Computed values

compound, space group, system, method, remark, result
AgFeSnSe₄, Imma, +2% biaxial strain parallel to (001), HSE06 hybrid DFT, -, maximum spin magnetic moment on a single atom 1.393 μ_B
C₁₄N₂H₆TeSe, P1, -, PBEsol+D3(BJ), doubtful, electron effective mass 0.43 m₀
MnNi5, P-62m, -0.75% biaxial strain in the (0001) plane, DFT (PBEsol), -, density of states N(E) averaged over approximately E_F ± 0.2 eV 1.415 states/eV per atom; near-E_F spin polarization -22.96 %; maximum spin magnetic moment on a single atom 2.874 μ_B; strain energy per atom 1.460 meV/atom; mean in-plane stress (negative in compression) -3.000 GPa
HgI, I4/mmm, -, rev-vdW-DF2, -, electron effective mass 0.18 m₀
Zr₂CuAu₃, P4mm, -, DFT-LDA, doubtful: it includes the strain energy of another functional's geometry, E_f -0.5 eV per atom
PbMoSe₄, P1̄, -, DFT (PBEsol), -, bulk modulus B 38 GPa
WMo₃S₆Se₂, Imm2, -, GFN1-xTB (tight binding), doubtful: it relaxed to a cell whose proportions differ from the given one's by over 8%, electron effective mass 0.82 m₀
UIr₆Ge₆, P6/mmm, -, SevenNet-l3i5 (machine-learned potential), not the ground state; without LO-TO splitting, top zone-centre optical mode 294 cm^-1
Fe₂SbO, Imma, -, DFT (PBEsol), -, density of states N(E) averaged over approximately E_F ± 0.2 eV 1.001 states/eV per atom; maximum spin magnetic moment on a single atom 2.288 μ_B
TaRhCoZn, F4̄3m, -, DFT (PBEsol), -, local orbital moment on the most magnetic species 0.018 μ_B
NbPdSi, Pnma, "+2% strain along [100], no Poisson relaxation", WC, -, density of states N(E) averaged over approximately E_F ± 0.4 eV 0.569 states/eV per atom
Re₅Al, Cmmm, -, DFT (PBEsol), -, density of states N(E) averaged over approximately E_F ± 0.2 eV 0.960 states/eV per atom; G_H 66.20 GPa; Hill Young's modulus E_H 185.8 GPa; Hill-averaged Poisson ratio 0.403; aggregate compressional wave velocity V_P 4.729 km s⁻¹; shear sound speed (polycrystalline) 1.904 km s⁻¹
ordered Ta₀.₆₂₅Nb₀.₃₇₅N, Amm2, -, MACE-MPA-0 (machine-learned potential), -, E_f -1.1 eV per atom
HfPtS4, P1, at 6 GPa, r2SCAN+D3(BJ), -, d_max from Hf to its first coordination shell 2.562 angstrom; volumetric strain -11.23 %
LaFeSi₃, I4mm, -, DFT (PBEsol), -, density of states N(E) averaged over approximately E_F ± 0.2 eV 0.450 states/eV per atom
Sc₂CrCo₉, P4/mmm, -, PBEsol+SOC, doubtful, density of states N(E) averaged over approximately E_F ± 0.4 eV 1.310 states/eV per atom; maximum spin magnetic moment on a single atom 1.290 μ_B; largest single-atom μ_orb (magnitude) 0.086 μ_B